Compound; System; Functional; Remark; ε(+2/+1) relative to the valence band maximum of bixbyite In2O3 [eV]
near-interface V_O, a-Al2O3 on bixbyite In2O3(001); 7.3 Å into the bixbyite In2O3 from interface 1, at a site bonded to 4 In; TASK; "one site in one model; not converged with the cell's size; the same calculation in HSE06 missed its lab check"; 2.30